Calculated properties

Within PBEsol, intermetallic NiHf (space group P31m, No. 157) is found to have a D(E) averaged from about 0.4 eV below to about 0.4 eV above EF of 0.924 states/eV per atom.